Within DFT-r2SCAN, CaCu2O4 [Pmna] (at 300 K) is found to have a 3rd-order/2nd-order force ratio in percent for thermal displacements with classical statistics of 16, a percentage contribution of four-phonon processes to the scattering of heat-carrying phonons of 4 and a tunnelling contribution as a percentage of thermal conductivity of 3.
Within HSE06 + SOC, free holes in tetragonal zinc gallium selenide (ZnGa₂Se₄) [P4̄2m] is found to have a peak relaxation-time-normalized power factor at 300 K with S at least 100 μV K⁻¹ in absolute value of 12 ×10¹⁰ W/(m K² s).
SrCuInTe3 [P21/m] (at 300 K) was studied in r2SCAN+rVV10, where its phonon thermal conductivity along the a axis equals 0.82 W/(m·K), its lattice thermal conductivity along [010] equals 1.4 W/(m·K) and its phonon thermal conductivity parallel to c equals 0.85 W/(m·K).
Within DFT-r2SCAN, monoclinic zirconium diselenide (ZrSe₂) [P2₁/m] (temp. 300 K) is found to have a 3rd-order/2nd-order force ratio in percent for thermal displacements with classical statistics of 16, a percentage contribution of four-phonon processes to the scattering of heat-carrying phonons of 5 and a tunnelling contribution as a percentage of thermal conductivity of 2.
Mg 2p3/2 core-level photoemission in cubic Y₃MgO [Pm3̄m] was studied in DFT-HSE06, where its core-electron binding energy (CEBE) measured from the Fermi level equals 48.58 eV.
hexagonal Ba₃Sr₃As₄P₂ [P6̄2m] was studied in r2SCAN and r2SCAN+rVV10, where its clamped-ion dielectric permittivity ε(∞) equals 7.47, its ε_ion equals 5.03, its refractive index n equals 2.73, its birefringence Δn equals 0.627, its reflectivity below the band gap equals 0.216 and its electronic contribution to the polarizability equals 63.2 Å³ per formula unit.
orthorhombic SrYCuSe₂S [Cmcm] (temp. 300 K) was studied in DFT-r2SCAN, where its frequency ω at which the normalized cumulative κL reaches 50% equals 46 cm⁻¹ and its frequency ω at which the normalized cumulative κL reaches 90% equals 135 cm⁻¹.
Ag2GaBO4 [I-4] was studied in DFT-r2SCAN (remark: signs depend on the cell's orientation), where its piezoelectric coefficient e14 equals 0.21 C m⁻², its piezoelectric coefficient e15 equals -0.12 C m⁻², its piezoelectric coefficient e31 equals -0.57 C m⁻² and its piezoelectric coefficient e36 equals 0.14 C m⁻².
Within r2SCAN+rVV10, trigonal CrTeS [P3m1] is found to have a phonon cut-off frequency ν_max of 348 cm⁻¹, an average phonon frequency of 183 cm⁻¹, a Debye temperature θD from the average phonon frequency of 351 K, a largest frequency gap in the phonon band structure of 109 cm⁻¹, a zero-point energy of 34.0 meV per atom and a specific heat cv at 298 K of 0.326 J/g·K.
rhombohedral Ba₃V₂S₈ [R3̄m] was studied in r2SCAN+rVV10, where its energy above the convex hull equals 0.0 meV per atom, its cohesive energy equals 4.88 eV atom⁻¹ and its density equals 3.82 g/cc.
Within r2SCAN+rVV10, rhombohedral KSmS₂ [R3̄m] is found to have a minimum Sm–S interatomic distance of 2.82 Å and a minimum K–S interatomic distance of 3.18 Å.
La(SeO3)F [P21/m] was studied in DFT-r2SCAN, where its F_vib including zero-point energy at 50 K equals 54 meV per atom, its F_vib including zero-point energy at 100 K equals 51 meV per atom, its F_vib including zero-point energy at 200 K equals 35 meV per atom, its F_vib including zero-point energy at 298 K equals 10 meV per atom, its F_vib including zero-point energy at 600 K equals -104 meV per atom and its F_vib including zero-point energy at 1000 K equals -311 meV per atom.
Y2CS [R-3m] was studied in DFT-r2SCAN, where its minimum Y–C interatomic distance equals 2.53 Å and its minimum Y–S interatomic distance equals 2.83 Å.
Within DFT-r2SCAN, orthorhombic LiLa₄AuO₈ [Cmmm] is found to have a max. polar LO freq. of 624 cm⁻¹.
Within DFT-r2SCAN, Ca4As2S [I-42d] is found to have a specific heat cv at 298 K of 0.482 J/g·K.
Within DFT-r2SCAN, rhombohedral BaGdO₃ [R3̄c] is found to have a magnetic moment per atom of 1.20 Bohr magnetons per atom.